Simulation summary

Compound, Symmetry, Case, Method, Calculated largest spacing between adjacent energy levels near the Fermi level [eV], Calculated energy separation between the highest filled and lowest empty states [eV]
monoclinic CdZn₂O₃, Cc, "neutral Vac_Cd defect, supercell of 36 atoms", DFT-r2SCAN, 0.773, 0.000